Compound, Symmetry, System, measured, Method, Remark, Result
zincblende AgI, -, initialized in the I-4m2 phase, "electronic permittivity 4.9 (zincblende), refractive index 2.2 (miersite, at 589 nm)", GGA-PBEsol, doubtful, mean electronic dielectric constant ε∞ 5.547; long-wavelength index of refraction (isotropic average) 2.355
Al4Sb3P, P-43m, "+3% [111] uniaxial strain, lateral dimensions fixed", -, GGA-PBEsol, doubtful, mean electronic dielectric constant ε∞ 11.80
Ca4P2O, I4/mmm, +1.5% biaxial strain in the (110) plane, -, LDA, doubtful, mean electronic dielectric constant ε∞ 8.044; long-wavelength index of refraction (isotropic average) 2.836
wurtzite GaP, P63mc, +2.4% axial strain in the [11-20] direction, "unstrained GaP (cubic, F-43m): electronic permittivity 9.1", GGA-PBE, doubtful, mean electronic dielectric constant ε∞ 10.46
CaHgOS, P63mc, -, -, GGA-PBEsol, doubtful, mean electronic dielectric constant ε∞ 6.673; long-wavelength index of refraction (isotropic average) 2.583
ZnO, P63/mmc, -, "ZnO (wurtzite, P63mc): electronic permittivity 3.72 (low temperature)", PBE+D3(BJ), doubtful, mean electronic dielectric constant ε∞ 5.413
YSc2InN4, P2/m, "+1% [001] uniaxial strain, lateral dimensions fixed", -, GGA-PBE, doubtful, mean electronic dielectric constant ε∞ 10.19; long-wavelength index of refraction (isotropic average) 3.192
TiSiO4, Cmmm, -1% axial strain in the [001] direction, -, GGA-PBE, doubtful, mean electronic dielectric constant ε∞ 5.749